Calculated properties

With r²SCAN+rVV10, we obtain for wurtzite Al₀.₇₅Sc₀.₂₅N alloyed with La at 16.7% of the cation sites ((0001) film at -2% biaxial strain, one quasi-random Al28Sc12La8N48 cell, uniform polarization reversal through the layered hexagonal structure) (remark: this method missed its lab check; real films switch at far lower fields) an ideal coercive field from the steepest point of the switching energy profile, forward of 36.5 MV/cm and a backward-switching intrinsic Ec, from the steepest gradient of the energy–polarization path of 40.3 MV/cm.